First-principles data

Calculations on HfO2 (space group Pca21) with B1WC yield a calculated E_gap of 5.80 eV. Experiment gives HfO2 (phase not stated) a band gap of 5.6 eV. Calculations on Ruddlesden-Popper Ba2ZrO4 (space group I4/mmm) (+3% uniaxial strain along [001]) with WC yield a calculated E_gap of 3.19 eV. Calculations on monoclinic MoSr3O6 (space group C2/m) (-1.5% uniaxial strain along [010]) with DFT-HSE06 yield a calculated E_gap of 3.66 eV. Calculations on scheelite-type ZnSrF4 (+1.5% biaxial strain in the (100) plane, other dimensions held) with DFT-r2SCAN yield a calculated E_gap of 5.78 eV. With DFT-PBEsol, we obtain for tetragonal Co3B2 (space group P4/mbm) (at 6 GPa) a calculated E_gap of 0.00 eV. With DFT (LDA), we obtain for monoclinic tin disulfide (space group P2_1/c) (-3% biaxial strain in the (100) plane) a calculated E_gap of 1.86 eV. In the lab, unstrained SnS2 (berndtite, P-3m1) shows a band gap of 2.1 eV. With DD-PBE0, we obtain for monoclinic TlKO (space group C2/m) (-3.6% uniaxial strain along [010]) a calculated E_gap of 2.11 eV. Calculations on cubic carbon diselenide (space group Pa-3) with DD-r²SCANH yield a calculated E_gap of 4.15 eV. Calculations on orthorhombic Cu3Ni2Co2 (space group Imm2) (-1.5% uniaxial strain along [001], other dimensions held) with DFT-HSE06 yield a calculated E_gap of 0.00 eV. Calculations on orthorhombic BAl3P2As2 (space group Cmm2) with DFT-HSE06 yield a calculated E_gap of 1.40 eV. With PBEsol+DMFT, we obtain for cubic manganese monosilicide (space group Pm-3m) a calculated E_gap of 0.00 eV. When MnSi (P213) is measured, the band gap is 0 eV (a metal, no gap). With HSE06+D3(BJ), we obtain for orthorhombic C2H2N2S (space group Pnma) (at 4 GPa) a calculated E_gap of 3.05 eV. Calculations on tetragonal Al2CuIr2MnZr2 (space group P-4m2) with HSE03 yield a calculated E_gap of 0.00 eV. Calculations on rhombohedral Pb7SSe4Te2 (space group R-3m) (+1.6% uniaxial strain along [11-20], other dimensions held) with DFT-r2SCAN yield a calculated E_gap of 0.78 eV. Calculations on dolomite MgCaC2O6 with evGW0@r²SCAN yield a calculated E_gap of 9.20 eV. With PBEsol+DMFT, we obtain for trigonal NbHfS4 (space group P-3m1) (+0.8% uniaxial strain along [1-100]) a calculated E_gap of 0.00 eV.